DFT results

SiSe2 (I-42d) was studied in a calculation of effective masses (r2SCAN on HSE06+D3's structure, without spin-orbit coupling), where its m*_DOS,e equals 0.53 m_e, its density of states effective mass of holes m_dh equals 2.76 m_e, its ⟨m_h*⟩ equals 1.01 m_e, its minimum CB to CB+1 separation ΔE_min around the CBM equals 0.12 eV, its smallest principal value of the conduction-band effective mass tensor equals 0.37 m_e and its m*_e along the heaviest axis equals 0.53 m_e.